DFT results

amorphous InGaZnO4 of low density (5.53 g/cm³), O atom (bonded to 2 Ga and 1 Zn at 1.82 to 2.07 Å), defect-free, quenched sample 2 | r²SCAN (remark: such values missed their lab check; a learned potential made the glass) | ¹⁷O quadrupole coupling constant (C_Q): -5.31 MHz | asymmetry parameter of the nuclear quadrupole interaction: 0.49